{"compound": "TaGeTe4", "system": "Si substituting for Ge in a sheet, 1 in 6", "method": "r2SCAN meta-GGA", "remark": "doubtful: the cells may differ in a second way, such as a distortion that only some of them made, so their differences needn't come from the stated change", "substitution energy [eV]": -0.01}
{"compound": "Ba2BiNbO6", "space_group": "C2/c", "system": "Ge on the Bi site, 1 in 4", "method": "r2SCAN meta-GGA", "substitution energy [eV]": 0.08}
{"compound": "Pd3Au2In3", "space_group": "P63/mcm", "system": "Ag on the Au site, 1 in 8", "method": "DFT (PBEsol)", "substitution energy [eV]": 0.06}
{"compound": "Ca3Ni3Ga8", "space_group": "P-1", "system": "Zn substituting for Ga (7-fold site), 1 in 16", "method": "PET-MAD-S 1.6 (machine-learned potential)", "substitution energy [eV]": 0.36}
{"compound": "Cu2GeS3", "space_group": "Imm2", "system": "Mn substituting for Ge, 1 in 5", "method": "r2SCAN+rVV10", "remark": "doubtful: it includes the strain energy of another functional's geometry", "substitution energy [eV]": -1.27}
{"compound": "IrSn", "space_group": "P-3m1", "system": "Pb on the Ir site, 1 in 18", "method": "PET-OMAD-S (machine-learned potential)", "substitution energy [eV]": 1.58}
{"compound": "Sr2HFCl2", "space_group": "P-4m2", "system": "I substituting for Cl, 1 in 16", "method": "r2SCAN+SOC", "substitution energy [eV]": 1.69}
{"compound": "AgCu6In", "space_group": "P-6m2", "system": "Fe on the Cu site (site 1 of 2), 1 in 18", "method": "DFT (PBEsol)", "substitution energy [eV]": 0.89}
{"compound": "beta-Y2NCl3", "system": "I on the Cl site (site 2 of 3), 1 in 18", "method": "r2SCAN meta-GGA", "substitution energy [eV]": 1.53}
{"compound": "Ba2Ca2PBiO", "space_group": "I4mm", "system": "K on the Ba site (6-fold site), 1 in 10", "method": "MS-B86bl", "remark": "doubtful: it includes the strain energy of another functional's geometry", "substitution energy [eV]": 1.67}
{"compound": "BaLaF5", "space_group": "C2/c", "system": "Y on the Ba site, 1 in 6", "method": "r2SCAN meta-GGA", "substitution energy [eV]": 2.76}
{"compound": "ScZnGaO4", "space_group": "R3m", "system": "F on the O site (next to 3 Sc and 1 Zn), 1 in 16", "method": "r2SCAN meta-GGA", "substitution energy [eV]": 0.87}
{"compound": "Pd2CuAl4", "space_group": "P4/mmm", "system": "Sn on the Al site, 1 in 16", "method": "DFT-LDA", "remark": "doubtful: it includes the strain energy of another functional's geometry", "substitution energy [eV]": 0.88}
{"compound": "SnMoSe4", "system": "Br on the Se site (next to 2 Mo and 1 Sn) in a sheet, 1 in 24", "method": "r2SCAN+SOC", "remark": "doubtful: it includes the strain energy of another functional's geometry", "substitution energy [eV]": -0.64}
{"compound": "cubic PdSe2", "system": "Y on the Pd site, 1 in 8", "method": "PET-OMat-S (machine-learned potential)", "substitution energy [eV]": -2.39}
{"compound": "Nb4Sn3", "space_group": "I4/mmm", "system": "Al on the Sn site (14-fold site), 1 in 15", "method": "DFT (PBEsol)", "remark": "doubtful", "substitution energy [eV]": -0.15}
{"compound": "LaIn2BiTe4", "space_group": "P2/m", "system": "Ti on the Bi site, 1 in 4", "method": "DFT (PBEsol)", "substitution energy [eV]": -0.67}
{"compound": "ordered Sn0.875Ge0.125O", "space_group": "P4mm", "system": "Pb on the Sn site (site 3 of 5), 1 in 14", "method": "PET-OMAD-S (machine-learned potential)", "remark": "doubtful: it includes the strain energy of another functional's geometry", "substitution energy [eV]": 0.40}
{"compound": "NbAu2", "space_group": "P6/mmm", "system": "Na on the Nb site, 1 in 9", "method": "DFT (PBEsol)", "remark": "doubtful", "substitution energy [eV]": 0.88}
{"compound": "AuSe6Br2", "space_group": "P-1", "system": "Te substituting for Br, 1 in 6", "method": "r2SCAN meta-GGA", "remark": "doubtful: it includes the strain energy of another functional's geometry", "substitution energy [eV]": 0.66}
{"compound": "K2NiF4-type Ca2SiO4", "system": "Au on the Si site, 1 in 5", "method": "r2SCAN+D3(BJ)", "remark": "doubtful: it includes the strain energy of another functional's geometry", "substitution energy [eV]": 11.63}
{"compound": "WSSe", "space_group": "P-6m2", "system": "N substituting for S, 1 in 8", "method": "MACE-MPA-0+D3(BJ) (machine-learned potential)", "substitution energy [eV]": 2.38}
{"compound": "LaRhAsO", "space_group": "P4/nmm", "system": "Si on the As site, 1 in 8", "method": "HSE06 hybrid DFT", "substitution energy [eV]": -0.30}
{"compound": "TaOCl2Br", "space_group": "C2/m", "system": "Se on the Cl site (2-fold site), 1 in 12", "method": "r2SCAN+D3(BJ)", "substitution energy [eV]": 2.51}
{"compound": "Hf2Ta2Se7Te", "space_group": "Pm", "system": "Cl on the Se site (site 5 of 7), 1 in 14", "method": "r2SCAN+D3(BJ)", "substitution energy [eV]": -0.53}
{"compound": "NaAuGe", "space_group": "Imm2", "system": "Pd on the Au site, 1 in 8", "method": "SevenNet-l3i5 (machine-learned potential)", "substitution energy [eV]": -0.09}
{"compound": "SiN2", "space_group": "Pa-3", "system": "Pt substituting for Si, 1 in 8", "method": "MACE-MPA-0 (machine-learned potential)", "substitution energy [eV]": 3.62}
{"compound": "GaB5P6", "space_group": "P1", "system": "Ge on the B site (site 3 of 5), 1 in 10", "method": "HSE06 hybrid DFT", "substitution energy [eV]": 2.47}
{"compound": "Mg3Zr4", "space_group": "P63/m", "system": "Al on the Mg site, 1 in 12", "method": "r2SCAN+SOC", "remark": "doubtful: it includes the strain energy of another functional's geometry", "substitution energy [eV]": -0.65}
{"compound": "zincblende HgSe", "space_group": "F-43m", "system": "Tl on the Hg site, 1 in 16", "method": "PET-OMat-S (machine-learned potential)", "substitution energy [eV]": -0.05}
{"compound": "Ta2Mo3S5Se5", "space_group": "P1", "system": "Bi on the Mo site (next to 4 S and 2 Se), 1 in 6", "method": "r2SCAN+rVV10", "substitution energy [eV]": 4.66}
{"compound": "Ba4CaAl5Sn", "space_group": "P-6m2", "system": "Bi on the Sn site, 1 in 4", "method": "r2SCAN+rVV10", "remark": "doubtful", "substitution energy [eV]": -0.65}